tetragonal ordered Sc0.75In0.25N (I4/mmm, tetragonal), V_N[0] center (next to 2 In and 4 Sc), 32-atom simulation cell by r2SCAN => mean outward relaxation of the nearest neighbours around the defect 0.018 Å, displacement d_max of the most displaced host atom 0.194 Å
hexagonal LaRh3B2 (P6/mmm, hexagonal), V_B[0] center, 36-atom simulation cell by r2SCAN => mean outward relaxation of the nearest neighbours around the defect 0.124 Å, displacement d_max of the most displaced host atom 0.149 Å
ZrHfO4 (P-4m2), neutral Hf-on-Zr antisite, 48-atom cell by PBEsol => mean outward relaxation of the nearest neighbours around the defect -0.016 Å, displacement d_max of the most displaced host atom 0.017 Å
orthorhombic NbMo3Se8 (Pmm2, orthorhombic), V_Mo[0] center (site 3 of 3), 24-atom simulation cell by r²SCAN+D3(BJ) => mean outward relaxation of the nearest neighbours around the defect 0.001 Å, displacement d_max of the most displaced host atom 0.054 Å